Calculated properties

| Formula | System | Method | Remark | Mean size of the quadrupole coupling C_Q of ¹¹⁵In (mean over 8 quenched samples) [MHz] | Mean size of the quadrupole coupling C_Q of ¹¹⁵In (lowest of 8 quenched samples) [MHz] | Mean size of the quadrupole coupling C_Q of ¹¹⁵In (highest of 8 quenched samples) [MHz] | Scatter (1σ) of the mean size of the quadrupole coupling C_Q of ¹¹⁵In (over 8 quenched samples) [MHz] |
|---|---|---|---|---|---|---|---|
| InGaZnO₄ quenched into the amorphous state at 270 K ps⁻¹ | defect-free | LAK on r2SCAN geometries | such values missed their lab check, which had only other elements; a learned potential made the glass | 209 | 195 | 224 | 12 |